{"compound": "Y3Cu3Sb4", "space_group": "No. 220", "system": "(211) face, top layer Sb, then Y, from the bulk band edges", "method": "r²SCAN", "EA [eV]": 3.70}